Simulation summary

Mn3Fe5 (Pmm2); DFT-r2SCAN; average net Bader charge per Mn atom 0.12 e; average net Bader charge per Fe atom -0.07 e
Al₄ZrC₄ (P-3m1); DFT-r2SCAN; average net Bader charge per Zr atom 2.03 e; average net Bader charge per Al atom 2.37 e; average net Bader charge per C atom -2.88 e
Y₅CaSb₆ (C2/m); r2SCAN+rVV10; average net Bader charge per Ca atom 1.40 e; average net Bader charge per Y atom 1.74 e; average net Bader charge per Sb atom -1.68 e
Cd₃O₂ (Cc); DFT-r2SCAN; average net Bader charge per Cd atom 0.80 e; average net Bader charge per O atom -1.20 e
SnCu₇ (Fm-3m); DFT-r2SCAN; average net Bader charge per Cu atom -0.04 e; average net Bader charge per Sn atom 0.31 e
ordered LaIn₁.₅Ga₀.₅ (Fmmm); DFT-r2SCAN; average net Bader charge per La atom 1.45 e; average net Bader charge per In atom -0.73 e; average net Bader charge per Ga atom -0.71 e
Y5Ni3 (P63/mcm); DFT-r2SCAN; average net Bader charge per Y atom 1.25 e; average net Bader charge per Ni atom -2.01 e
La₆Ge₂Si (Immm); DFT-r2SCAN; average net Bader charge per La atom 0.85 e; average net Bader charge per Ge atom -1.52 e; average net Bader charge per Si atom -2.08 e